DFT results

- Nb4Co4SnPb3 (P-43m): PW91 (remark: doubtful: it includes the strain energy of another functional's geometry) mixing energy relative to NbCoSn and NbCoPb in the F4̄3m structure 0.821 meV atom⁻¹